With GW (G0W0@HSE06), we obtain for ordered Rb$_{0.5}$K$_{0.5}$MgH$_3$ [P4/mmm, #123] a calculated widest gap near the Fermi level of 4.985 eV and a calculated gap between filled and empty levels of 4.985 eV.
With HISS, we obtain for stannite-type SnHgCu$_2$Te$_4$ (remark: doubtful) a calculated widest gap near the Fermi level of 0.604 eV and a calculated gap between filled and empty levels of 0.604 eV.
With r2SCAN+D3(BJ)-ATM, we obtain for Cs$_{\mathrm{Ba}}$ in BaPo [Fm$\bar{3}$m, #225] (1 in 16) a calculated widest gap near the Fermi level of 1.865 eV and a calculated gap between filled and empty levels of 0.000 eV.
With GGA-PBEsol, we obtain for Al substituting for Ga (site 1 of 6) in InGa6P3As4 [Cm] (1 in 18) a calculated widest gap near the Fermi level of 0.599 eV and a calculated gap between filled and empty levels of 0.599 eV.
With r2SCAN+rVV10, we obtain for a neutral Ga interstitial in Ga4TeSe3 [P21/m] (32-atom cell) a calculated widest gap near the Fermi level of 0.974 eV and a calculated gap between filled and empty levels of 0.000 eV.
When SnCdCu2S4 (I-42m) is measured, the band gap is 1.39 eV (tetragonal). Calculations on stannite SnCdCu$_2$S$_4$ [I$\bar{4}$2m, #121] with HSE (remark: doubtful) yield a calculated widest gap near the Fermi level of 1.106 eV.
Calculations on Ta$_{\mathrm{Hf}}$ in a sheet of ordered Hf$_{0.5}$Ti$_{0.5}$S$_2$ (1 in 6) with HSE yield a calculated widest gap near the Fermi level of 1.037 eV and a calculated gap between filled and empty levels of 0.000 eV.
With B1WC, we obtain for S$_{\mathrm{O}}$ in FeLa$_2$LiO$_6$ [R$\bar{3}$, #148] (16.7% S) (remark: not the ground state) a calculated widest gap near the Fermi level of 1.399 eV, a calculated gap between filled and empty levels of 1.399 eV, a net spin moment of the cell of 3 μB and a largest spin moment on one atom of 2.816 μB.
Calculations on P$_{\mathrm{As}}^{×}$ (site 2 of 3) in Al$_2$In$_4$P$_3$As$_3$ [R3, #146] (24-atom cell) with SOGGA yield a calculated widest gap near the Fermi level of 0.686 eV and a calculated gap between filled and empty levels of 0.686 eV.
Calculations on SrCaNF [R3m] with HISS yield a calculated widest gap near the Fermi level of 3.346 eV and a calculated gap between filled and empty levels of 3.346 eV.
With HSE, we obtain for Ga$_5$BAs$_6$ [P1, #1] a calculated widest gap near the Fermi level of 0.924 eV and a calculated gap between filled and empty levels of 0.924 eV.
Calculations on Vac$_{\mathrm{S}}^{×}$ (site 4 of 5) in ordered Hg$_{0.6}$Zn$_{0.4}$S [Cm, #8] (30-atom cell) with HSE12s yield a calculated widest gap near the Fermi level of 1.365 eV and a calculated gap between filled and empty levels of 1.365 eV.